Calculated properties

| compound | symmetry | system | method | elastic Debye temperature [K] | lab value |
|---|---|---|---|---|---|
| HgMg3S3Se | No. 156 | in the unit cell of HgCd3S3Se | DFT-PBE | 257.0 | - |
| Al4AsPSb2 | Pm | - | PET-MAD-S 1.6 (machine-learned potential) | 343.9 | - |
| InSb-IV | Cmcm | - | DFT (LDA) | 155.2 | InSb (F-43m): Debye temperature = 207 K |
| Zn4SeTe3 | No. 115 | - | DFT-PBEsol | 233.2 | - |
| CdZnSe2 | P-4m2 | - | SevenNet-l3i5+D3(BJ) (machine-learned potential) | 186.8 | - |
| alpha-Fe | - | - | DFT (LDA) | 555.6 | Debye temperature = 467 K (α, bulk) |
| In4PAs3 | Pm | - | PET-OMAD-S (machine-learned potential) | 240.0 | - |
| ZrO2 | Pbca | - | DFT-PBEsol | 508.6 | - |
| GaAlSb2 | P-4m2 | - | DFT-PBEsol | 268.0 | - |
| CsTlI2 | No. 164 | - | DFT-PBE | 86.41 | - |
| GaSc2AlN4 | No. 10 | - | DFT-r2SCAN | 808.6 | - |
| MgInAlO4 | No. 160 | - | DFT-PBEsol | 552.1 | - |
| Ag2CuAl | No. 15 | - | EAM (force field) | 293.4 | - |
| AlTaC2 | P4/mmm | - | DFT-PBEsol | 663.8 | - |
| SnGe4Si | No. 5 | - | PET-OMAD-S (machine-learned potential) | 284.6 | - |
| HfSi5N8 | R-3m | - | GFN1-xTB (tight binding) | 829.5 | - |